Computed values

| Compound | Space group | Case | Theory | Remark | Result |
|---|---|---|---|---|---|
| 3C-SiC | F-43m | chromium substituting for silicon, 3C polytype, charge +1, spin 1/2, about D2d symmetry, nucleus: C with 4 Si at 1.88 to 1.89 Å, 3.62 Å from the atom with the most spin, mean of 8 alike | DD-PBE0 on HSE06 geometries | - | isotropic ¹³C hyperfine coupling a 0.61 MHz; axial ¹³C hyperfine coupling b (A∥ = a + 2b) 0.48 MHz; net spin on the atom (in its Voronoi cell) 0.000 electrons |
| cubic diamond (C) | - | substitutional tungsten, charge +1, spin 1/2, about D2d symmetry, nucleus: C with 4 C at 1.53 to 1.56 Å, 2.97 Å from the atom with the most spin, mean of 4 alike | r2SCAN on HSE06 geometries | in a test radical the isotropic part was over 25% off the all-electron value | isotropic ¹³C hyperfine coupling a -2.22 MHz; axial ¹³C hyperfine coupling b (A∥ = a + 2b) 0.54 MHz |